| Compound | Symmetry | Method | Density [g cm⁻³] | Energy above the convex hull of competing phases [meV/atom] | Cohesive energy (E_coh) [eV atom⁻¹] | N(EF) [per eV per atom] |
|---|---|---|---|---|---|---|
| barium niobium sulfide (BaNbS3) | No. 194 | r²SCAN+rVV10 | 4.66 | 4 | 5.41 | 0.26 |